Simulation summary

With r²SCAN, we obtain for VHfSi (P4/nmm, No. 129) a DOS within ~0.4 eV of E_F of 0.442 states/eV per atom.
With PW91, we obtain for the AgW₃ (010) surface (Cmmm, No. 65) (8.8 Å thick film) (remark: doubtful: it includes the strain energy of another functional's geometry) a γ_surf of 2.26 J/m².
With PBEsol, we obtain for a free-standing 2D crystal of α-platinum dioxide (P3̄m1, No. 164) (layer count 4) a CBM effective mass of 0.91 m₀.
With r²SCAN, we obtain for the V_{O}[0] defect (5-fold site) in MgNaBO₃ (C2/c, No. 15) (36-atom supercell) a theoretical largest eigenvalue gap in the neighborhood of the Fermi level of 3.302 eV and a theoretical energy separation between the highest filled and lowest empty states of 3.302 eV.
With LDA, we obtain for a neutral B vacancy in AlB2N3 (Cm) (36-atom cell) (remark: doubtful: the moment doesn't fit the electron count, so bands are partly filled on this k-mesh) a M_tot per cell of 1.126 μB and a largest local magnetic moment (spin contribution) of 0.612 μB.
Calculations on BiSbSeTe₂ (Cm, No. 8) with PET-MAD-S 1.6 (machine-learned potential) yield an incompressibility of 22 GPa.
In experiments on TaSSe (1T, P-3m1), the band gap is 0 eV (a metal, no gap). With r2SCAN+D3(BJ), we obtain for TaSSe (P2₁/m, No. 11) a theoretical bandgap energy of 0.00 eV.
Calculations on the zinc silicon nitride (112̄0) surface (R3m, No. 160) (6.1 Å thick film) with HSE06@PBE yield a theoretical bandgap energy of 2.83 eV.
With PBE, we obtain for ordered Sn₀.₁₂₅Ge₀.₇₅Si₀.₁₂₅ (P3m1, No. 156) a DOS within ~0.4 eV of E_F of 0.073 states/eV per atom.
With PBE, we obtain for Ge₅C₃ (P4̄3m, No. 215) a G_Hill of 92.95 GPa, a Young's modulus (Voigt–Reuss–Hill average) of 223.2 GPa, a Γ-point frequency of the computational cell's topmost phonon branch of 590.2 1/cm, a mixing enthalpy (reference states: C and Ge, both in space group Fd3̄m) of 602.8 meV atom⁻¹, a Poisson's ratio (Hill) of 0.201 and a Vickers hardness (empirical model) of 14.04 GPa.
With r²SCAN, we obtain for CrVAs₂ (Pmc2₁, No. 26) a DOS within ~0.2 eV of E_F of 0.753 states/eV per atom.
Calculations on Sn₃ZrSe₈ (P3̄m1, No. 164) with r²SCAN yield a theoretical bandgap energy of 0.41 eV.
Measurements on BN (cubic, F-43m) find an electron affinity of -0.3 eV. With PBEsol, we obtain for the c-boron nitride (110) surface (16.6 Å thick film) an electron affinity (EA) of 4.30 eV.
Calculations on ordered In₀.₅Al₁.₅O₃ (Cm, No. 8) with PBE+D3(BJ) (remark: doubtful: it includes the strain energy of another functional's geometry) yield a ΔH_f of -2.63 eV/atom.
Calculations on the barium selenite (100) surface (P2₁/m, No. 11) (8.9 Å thick film) with PBE yield a theoretical bandgap energy of 4.04 eV.
With PBEsol, we obtain for Mg₄BaSi₃ (P4/mmm, No. 123) a DOS within ~0.4 eV of E_F of 0.192 states/eV per atom.
Calculations on the V_{S}[0] defect in a sheet of Sb₂SSeTe (35-atom supercell) with PBEsol (remark: doubtful) yield an ionization potential (IP) of 5.08 eV.
Calculations on a free-standing 2D crystal of GaIn₃Al₂Te₂Se₄ with PBEsol (remark: doubtful) yield an ionization potential (IP) of 5.45 eV.
With RPBE, we obtain for the ordered ZnS₀.₇₅Te₀.₂₅ (112̄0) surface (P3m1, No. 156) (7.8 Å thick film) (remark: doubtful: it includes the strain energy of another functional's geometry) a γ_surf of 0.18 J/m².
Calculations on the C_{N} defect in anti-NiAs-type niobium nitride (1 in every 18 substituted) with PBE yield an a of 2.989 Å, a unit-cell parameter c of 5.553 Å, an average distance from the impurity site to the 6 nearest atoms of 2.204 Å and a ΔV_atom/V_atom of 0.191 %.
Calculations on a free-standing 2D crystal of ordered W₀.₅Mo₀.₅Se₂ (Pmma, No. 51) (layer count 2) with HSE06 yield an ionization potential (IP) of 5.42 eV.
With LDA, we obtain for ordered Ta₀.₂₅Nb₀.₇₅N (Pmm2, No. 25) a ΔH_f of -1.58 eV/atom.
With PBE, we obtain for ordered CdS₀.₅Se₀.₅ (P3m1, No. 156) a ΔH_f of -0.64 eV/atom.
Calculations on NiPtRu₂ (P4mm, No. 99) with PBE yield an elastic-constant Debye temperature T_D of 436.3 K.